First-principles data

## HfSe (space group P6_3/mmc)
r²SCAN results
volume per atom: 19.1 Å3/atom

## B2 CaCd (space group Pm-3m)
LDA results
E_form: -0.41 eV/atom